Calculated properties

crystal; symmetry; system; functional; remark; result
MgZnGa4O8; C2/m; Si substituting for Ga (4-fold site), 1 in 8; BLYP+D3(BJ); doubtful: it includes the strain energy of another functional's geometry; ΔE_sub -0.6 eV
CaGe2As2; R-3m, #166; 2D form, 2 layers; HSEsol; -; calculated lowest direct band-gap energy E_dir 0.495 eV
Fe2CoPd9; P4/mmm, #123; point defect Pt_Pd (site 1 of 4), 1 in 36; r2SCAN; -; "mean density of states in a window of roughly ±0.4 eV centred on E_F 0.773 states/eV per atom; spin polarisation of the electronic states near the Fermi level -45.36 %; M_tot per cell 48 μB; largest atomic spin magnetic moment 3.575 μB"
Zr2S3; R-3, #148; point defect Hf_Zr (site 2 of 3), 1 in 16; OFR2; -; mean density of states in a window of roughly ±0.4 eV centred on E_F 0.443 states/eV per atom
wattersite CrHg5O6; -; point defect Ag_Hg (site 1 of 3), 1 in 10; Hartree-Fock; -; "calculated largest energy gap near the Fermi level 7.785 eV; calculated electronic gap between occupied and empty levels 7.785 eV"
Na2AgAuTe2; P-6m2, #187; -; PBEsol; -; ΔH_f -0.5 eV/atom
BaMnFeP2; I-4m2; -; HSE06; doubtful: it includes the strain energy of another functional's geometry; ΔH_f -0.7 eV/atom
CoPtCuAl5; -; film with its surfaces parallel to the (110) planes, about 8 Å thick; HSE06; doubtful; work function Φ 4.7 eV
Y5NiSe4; I4/m; -; PBEsol; -; frequency of the lowest Γ-point optical mode (negative values denote imaginary frequencies) 77.99 1/cm
Y4Ge2N (001) surface; I4/mmm, #139; 7.5 Å film; r2SCAN+rVV10; -; calculated energy gap 0.0 eV
MgCdHg2Se4; P4mm, #99; -; PET-OMat-S (machine-learned potential); -; V/N 24 Å3/atom
Yb2MnSe4; Fd-3m; -; PBEsol; -; largest atomic spin magnetic moment 3.732 μB
LiSr3Ru2O9; P-3, #147; point defect Ba_Sr (site 1 of 2), 1 in 9; HSE06; doubtful: it includes the strain energy of another functional's geometry; ΔE_sub 0.1 eV
TiVO4; C2/m, #12; -; PET-OMat-S (machine-learned potential); -; "G_VRH 56.71 GPa; VRH Young's modulus 152.2 GPa; ν (Hill average) 0.342; longitudinal wave speed c_L in a polycrystal 7.994 km/s; polycrystalline shear wave velocity 3.914 km/s; θ_D from the mean sound velocity 569.0 K"
W5Mo4 (100) surface; I4/mmm, #139; 14.1 Å film; PET-OMat-S (machine-learned potential); -; surface energy σ 3.7 J m-2
TlCdAsBr6 (11-20) surface; P312, #149; 10.4 Å film; HSE06; -; calculated lowest direct band-gap energy E_dir 3.973 eV